crystal, symmetry, theory, mass of O2 liberated in step 1 per unit mass of starting material [%]
thallium lanthanum oxide TlLaO3, P2_1/m, r²SCAN, 2.0
Fr4MnO4F, P2_1/m, r2SCAN+U, 1.6